r2SCAN+rVV10 with HSE06 band edges run on KMgH3(100) (Pm-3m)/ZnSe(100) (F-43m) heterojunction, fit 2 finished: barrier height for holes going from the film to the substrate = 0.0233 eV, barrier height for electrons going from the substrate to the film = 1.30 eV
r2SCAN+rVV10 with HSE06 band edges run on Ca3GeO(001) (Imma)/Mg2Si(110) (Fm-3m) heterojunction finished: barrier height for holes going from the film to the substrate = 0.887 eV, barrier height for electrons going from the substrate to the film = 0.959 eV
r2SCAN+rVV10 with HSE06 band edges run on Cmce Bi2TeO6(010) on P63mc ZnO(11-20) finished: barrier height for holes going from the film to the substrate = -0.289 eV, barrier height for electrons going from the substrate to the film = 0.156 eV
r2SCAN+rVV10 with HSE06 band edges run on Immm K2PtS2(001) on I-42d AgInSe2(110) finished: barrier height for holes going from the film to the substrate = 0.857 eV, barrier height for electrons going from the substrate to the film = 2.38 eV